Crystal; Symmetry; System; Functional; Result
Ga4AlInN4SbP; Cm; -; HSE06; "near-Fermi-level density of states (DOS, window half-width ≈ 0.4 eV) 0.165 states/eV per atom; maximum phonon frequency at Γ (simulation cell) 661.1 cm-1"
SnPb5C2; I-4; -; SOGGA; near-Fermi-level density of states (DOS, window half-width ≈ 0.4 eV) 0.306 states/eV per atom
Ti3CoIr2Al6; Cmmm; at 5 gigapascals; rev-vdW-DF2; near-Fermi-level density of states (DOS, window half-width ≈ 0.4 eV) 0.644 states/eV per atom
YZrAs; I4/mmm; -; PBEsol; near-Fermi-level density of states (DOS, window half-width ≈ 0.4 eV) 0.798 states/eV per atom
TaVIr2O8; Immm; +1% (001) biaxial strain, out-of-plane dimension fixed; PBEsol; "near-Fermi-level density of states (DOS, window half-width ≈ 0.4 eV) 0.407 states/eV per atom; spin polarization near the Fermi level 30.32 %; largest local spin magnetic moment μ_spin 0.909 μ_B; E_strained − E_unstrained 4.771 meV atom⁻¹; average in-plane normal stress (+ tensile, − compressive) 6.888 GPa"
WPd4; I4/m; -; WC; near-Fermi-level density of states (DOS, window half-width ≈ 0.4 eV) 0.701 states/eV per atom
ZrAuAl; P-6m2; -; HSE06; "near-Fermi-level density of states (DOS, window half-width ≈ 0.4 eV) 0.249 states/eV per atom; shear modulus (VRH average) 81.59 GPa; Hill-averaged Young's modulus 204.1 GPa; c11 260.1 GPa; c12 104.8 GPa; c13 79.40 GPa"
MgNiSc2; P4/mmm; -; PBEsol; "near-Fermi-level density of states (DOS, window half-width ≈ 0.4 eV) 0.803 states/eV per atom; shear modulus (VRH average) 40.13 GPa; Hill-averaged Young's modulus 102.4 GPa; maximum phonon frequency at Γ (simulation cell) 386.2 cm-1; Poisson's ratio from the Hill-averaged bulk and shear moduli 0.276; polycrystalline longitudinal elastic wave velocity vl 5.743 km/s"
ZrMoS4; Pmmn; -; vdW-DF2; near-Fermi-level density of states (DOS, window half-width ≈ 0.4 eV) 0.595 states/eV per atom
ZrMo3Se2Te6; P3m1; -; rVV10; "near-Fermi-level density of states (DOS, window half-width ≈ 0.4 eV) 0.330 states/eV per atom; shear modulus (VRH average) 16.53 GPa; Hill-averaged Young's modulus 43.29 GPa; c11 82.13 GPa; c12 42.27 GPa; c13 16.03 GPa"
Bi4PdRh; P2/m; -; r2SCAN; "near-Fermi-level density of states (DOS, window half-width ≈ 0.4 eV) 0.298 states/eV per atom; maximum phonon frequency at Γ (simulation cell) 121.6 cm-1"
Nb2Se; P4/nmm; -; LDA; near-Fermi-level density of states (DOS, window half-width ≈ 0.4 eV) 0.593 states/eV per atom
Ti2Cu5Pd; I4/mmm; -; WC; "near-Fermi-level density of states (DOS, window half-width ≈ 0.4 eV) 1.346 states/eV per atom; spin polarization near the Fermi level 12.10 %; largest local spin magnetic moment μ_spin 0.429 μ_B"
La4NiPt3Si4; C2; -; PBEsol; "near-Fermi-level density of states (DOS, window half-width ≈ 0.4 eV) 0.705 states/eV per atom; shear modulus (VRH average) 36.91 GPa; Hill-averaged Young's modulus 99.90 GPa; maximum phonon frequency at Γ (simulation cell) 341.4 cm-1; enthalpy of mixing ΔH_mix from the I41md end members LaNiSi and LaPtSi -0.043 meV atom⁻¹; Poisson's ratio from the Hill-averaged bulk and shear moduli 0.353"
Pb3FeNb2O9; P-3m1; on the lattice of Ba3FeNb2O9; PBEsol; "near-Fermi-level density of states (DOS, window half-width ≈ 0.4 eV) 0.209 states/eV per atom; spin polarization near the Fermi level -89.54 %; largest local spin magnetic moment μ_spin 3.616 μ_B"
Ni3SnN; Pm-3m; -; r2SCAN; "near-Fermi-level density of states (DOS, window half-width ≈ 0.4 eV) 0.524 states/eV per atom; maximum phonon frequency at Γ (simulation cell) 535.3 cm-1"